W((CH₃)₃CN)(N(CH₃)₂) dissociation to W(N(CH₃)₂) + (CH₃)₃CN (all species adsorbed on W(110)) by optB88-vdW//rev-vdW-DF2 (remark: the same calculation in rev-vdW-DF2 missed its lab check; an earlier saddle may be higher; the saddle is mainly another motion than the bond's breaking) -> transition-state energy relative to the adsorbed reactant 0.66 eV